Calculated properties

When O-site C with added F close to the a-SiO$_2$/a-InGaZnO$_4$ interface (within non-crystalline InGaZnO$_4$, 1.7 Å from interface no. 1) is calculated with TASK (remark: one site in one model; a metastable level in HSE06; the passivant doesn't stay bonded at the defect; includes a wider rearrangement of the stack; the same calculation in HSE06 missed its lab check), the Fermi level above the amorphous InGaZnO$_4$ VBM at which charge states +1 and 0 have equal formation energy is 1.33 eV.